Computed values

We ran PBE on Cd2AsBr in P3m1 (+1% biaxial strain in the (0001) plane, other dimensions held) and found that its total energy per atom referenced to zero strain is 1.577 meV/atom and its mean in-plane stress σ∥ (positive = tensile) is 0.778 GPa.
When Al3In3N5P in P3m1, trigonal (ε_biax = +0.75% in the (0001) plane) is calculated with r2SCAN, the total energy per atom referenced to zero strain is 1.223 meV/atom and the mean in-plane stress σ∥ (positive = tensile) is 1.970 GPa.
We ran SevenNet-l3i5 (machine-learned potential) on Al4AsP2Sb in Pmm2, orthorhombic (+2% strain applied along the [010] axis) and found that its total energy per atom referenced to zero strain is 2.475 meV/atom and its longitudinal stress in uniaxial tension (+) or compression (−) is 1.678 GPa.
When WTiO4 in Cmmm (+2% biaxial strain in the (010) plane, other dimensions held) is calculated with PBE (remark: doubtful), the total energy per atom referenced to zero strain is 16.71 meV/atom.